DFT results

formula, symmetry, functional, result
Li4O16Si7, "Fmm2, No. 42", r2SCAN+rVV10, ρ 2.16 g/cm^3; cohesive energy Ec 6.05 eV/atom
lead(II) tellurite, "R3c, No. 161", r2SCAN, ΔEf -1.13 eV/atom
magnesium selenite, "Pnma, No. 62", r2SCAN+rVV10, magnetic moment per atom 0.00 μ_B/atom
aluminum oxide bromide, "Pmmn, No. 59", HSE06, theoretical energy band gap 5.50 eV